Simulation summary

Compound, Symmetry, Case, Method, Remark, Result
Ta8Zn(100) surface, I4/mmm, film 9.6 angstroms in thickness, DFT (PBEsol), -, density of states within about 0.2 eV of the Fermi energy 0.845 states/eV per atom
Y3Ni2Si2(100) surface, Immm, film 4.0 angstroms in thickness, HSE06 hybrid DFT, -, density of states within about 0.2 eV of the Fermi energy 0.766 states/eV per atom
VRuCoNi, Pmmm, -, SCAN, doubtful: it includes the strain energy of another functional's geometry, formation enthalpy -0.2 eV atom⁻¹
ordered CdSe0.75Te0.25, P3m1, "neutral cadmium self-interstitial, 48 atoms/cell", r2SCAN meta-GGA, -, maximum atomic displacement in the host lattice 0.171 angstrom
Ca3Pt4Ga2, C2/m, -, r2SCAN+SOC, doubtful, density of states within about 0.2 eV of the Fermi energy 0.432 states/eV per atom
stibnite Sb2S3, Pnma, "sheet, 2 layers", rev-vdW-DF2, -, electron affinity (EA) 4.4 eV
Ru5Rh2Al7, P2/m, -, AM05, -, density of states within about 0.4 eV of the Fermi energy 0.617 states/eV per atom
NiV2F12, P-1, "nanosheet, 1 monolayer", HISS, doubtful, hole eff. mass (directional harmonic avg.) 6.479 mₑ